Simulation summary

hydrogen-terminated 4H-SiC(0001) surface, reaction SiCl2(g) + H* → SiHCl2* (insertion in a surface bond) at a surface Si atom, slab model with a 0.98 nm² lateral cell / RPBE//r²SCAN+rVV10 (remark: not checked against measurements) / adsorption energy before reaction (negative if bound): 0.16 eV / reaction energy (from the separated reactants to the product): -0.41 eV
amorphous InGaZnO4 with 6.9 OH per nm², reaction O-SnMe3* + H2O → O-SnMe2(OH)* + CH4 (co-reactant's ligand exchange; following O-H* + SnMe4 → O-SnMe3* + CH4; the grafted Sn is bonded to one O of the surface), 1.16 nm² cell / RPBE//r²SCAN+rVV10 (remark: not checked against measurements; one patch of a glass that a learned potential made) / adsorption energy before reaction (negative if bound): 0.13 eV / reaction energy (from the separated reactants to the separated products): -0.88 eV / reaction energy (from the separated reactants to the adsorbed products, before desorption): -0.77 eV / desorption energy of the gaseous product: -0.10 eV
α-cristobalite SiO2(101) with 4.9 single silanols per nm², reaction O-Hf(C5H5)(NMe2)2* + H2 → O-HfH(C5H5)(NMe2)* + HNMe2 (co-reactant's ligand exchange; following O-H* + HfCp(NMe2)3 → O-Hf(C5H5)(NMe2)2* + HNMe2; the grafted Hf is bonded to one O of the surface), 1.63 nm² cell / rev-vdW-DF2//r²SCAN+rVV10 (remark: not checked against measurements) / adsorption energy before reaction (negative if bound): -0.04 eV
clean Si0.75Ge0.25(001)-(2×1) strained to Si (−1.0%), reaction BH3(g) → BH2* + H* (dissociative adsorption; BH2 goes to the Ge atom and H to the Si atom) at the two atoms of one dimer (bare Si and bare Ge), slab model with a 2.36 nm² lateral cell / rev-vdW-DF2//r²SCAN+rVV10 (remark: not checked against measurements; one random arrangement of the alloy) / adsorption energy before reaction (negative if bound): -1.58 eV
Si(001)-(2×1) with H on the surrounding sites and one As atom in the nearest non-bonded equivalent top-layer site, reaction Si2H6(g) → SiH3* + SiH3* (dissociative adsorption) at the two atoms of one dimer (bare Si and bare Si), bare As (no H), cell area 2.36 nm² / r²SCAN+rVV10 (remark: not checked against measurements) / adsorption energy before reaction (negative if bound): -0.47 eV / reaction energy (from the separated reactants to the product): -2.70 eV
H-terminated Si(001)-(2×1) apart from the reaction site, with one subsurface Sn atom directly below the reaction site, reaction SiHCl3(g) → SiHCl2* + Cl* (dissociative adsorption) at the two atoms of one dimer (bare Si and bare Si), slab model with a 2.36 nm² lateral cell / r²SCAN+rVV10 (remark: not checked against measurements) / adsorption energy before reaction (negative if bound): -0.38 eV / reaction energy (from the separated reactants to the product): -2.42 eV
H-passivated Si(001)-(2×1), reaction Si3H8(g) + H* → SiH3* + Si2H6(g) (exchange with a surface group; the molecule's Si atom gives one of its own H atoms to the leaving group, and takes the surface's) at a surface Ge atom next to Ge, slab model with a 2.36 nm² lateral cell / RPBE//r²SCAN+rVV10 (remark: not checked against measurements) / adsorption energy before reaction (negative if bound): 0.45 eV / reaction energy (from the separated reactants to the separated products): -0.19 eV / reaction energy (from the separated reactants to the adsorbed products, before desorption): 0.05 eV / desorption energy of the gaseous product: -0.23 eV
(110) surface of silicon with every outermost atom terminated by a single hydrogen atom, etch step (*Si)(*SiH)2SiCl + HCl(g) → (*SiH)2SiCl2 + *SiH (HCl breaking the Si-Si back bond), simulation box with 1.25 nm² in-plane area / RPBE//r²SCAN+rVV10 (remark: not checked against measurements) / adsorption energy before reaction (negative if bound): 0.00 eV / reaction energy (from the separated reactants to the product): -0.10 eV
clean TiO2 anatase (101), reaction Hf(NMe2)4 → Hf(NMe2)3* + NMe2* (dissociative adsorption), slab model with a 1.16 nm² lateral cell / HSE06-D3(BJ)//r²SCAN+rVV10 (remark: not checked against measurements) / adsorption energy before reaction (negative if bound): -3.83 eV / reaction energy (from the separated reactants to the product): -3.10 eV / reaction energy (from the separated reactants to the product, at the best site found): -3.81 eV
(110) surface of germanium with every outermost atom terminated by a single hydrogen atom, etch step (*Ge)(*GeH)2GeH + H2O(g) → (*GeH)2GeH(OH) + *GeH (H2O breaking the Ge-Ge back bond), simulation box with 1.36 nm² in-plane area / r²SCAN+rVV10 (remark: not checked against measurements) / adsorption energy before reaction (negative if bound): -0.15 eV / reaction energy (from the separated reactants to the product): 0.59 eV
clean TiN(100), reaction SiMe3(NMe2) → SiMe3* + NMe2* (dissociative adsorption), slab model with a 1.16 nm² lateral cell / rev-vdW-DF2//r²SCAN+rVV10 (remark: not checked against measurements; its electronic state is in doubt) / adsorption energy before reaction (negative if bound): -0.98 eV
fluorinated rutile SnO2(110) (4.7 terminal F/nm², 4.7 bridging F/nm²), etch step *SnF + HCl(g) → *SnF-Cl + H (on 1 F) (HCl splitting its H-Cl bond), periodic surface cell, 1.29 nm² in area / RPBE//r²SCAN+rVV10 (remark: not checked against measurements; sensitive to the slab's thickness) / adsorption energy before reaction (negative if bound): 0.02 eV
CoCl2(10-14), ligand transfer Cl* + Zn(C2H5)2 → C2H5* + ZnCl(C2H5), which hands C2H5 to a top Co atom (originally bonded to 5 Cl), periodic surface cell, 1.49 nm² in area / r²SCAN+rVV10 (remark: not checked against measurements) / adsorption energy before reaction (negative if bound): -0.90 eV / reaction energy (from the separated reactants to the separated products, in the surface's lowest form found): 0.54 eV
hydroxyl-terminated α-Al2O3(0001), 15.3 bridging OH per nm², reaction O-H* + Si2H6 → O-SiH3* + SiH4 (first ligand exchange), slab model with a 1.37 nm² lateral cell / r²SCAN+rVV10 (remark: not checked against measurements) / adsorption energy before reaction (negative if bound): -0.38 eV / reaction energy (from the separated reactants to the separated products): 0.63 eV / reaction energy (from the separated reactants to the separated products, at the best site found): -1.13 eV / reaction energy (from the separated reactants to the adsorbed products, before desorption): 0.30 eV / desorption energy of the gaseous product: 0.33 eV
clean amorphous HfO2 surface, etch step *HfF3 + HF(g) → *HfF3-F + H (on 1 O) (HF splitting its H-F bond; once the site has reacted with 3 HF), periodic surface cell, 1.19 nm² in area / ωB97M-V//r²SCAN+rVV10 (remark: not checked against measurements; one patch of a glass that a learned potential made) / adsorption energy before reaction (negative if bound): -1.25 eV